DFT results

Ba2Ni5Ge4 (space group C2/m, #12) / DFT (r2SCAN) / free-carrier plasma frequency 3.0 eV / square root of the mean-square Fermi velocity 0.34 ×10⁶ m/s / total density of states at E_F (spin up + spin down) 0.57 per eV per atom / λ_e-ph 0.61 / transport EPC parameter 0.56 / energy below which phonons contribute 50% of the transport coupling constant λ_tr 9.1 meV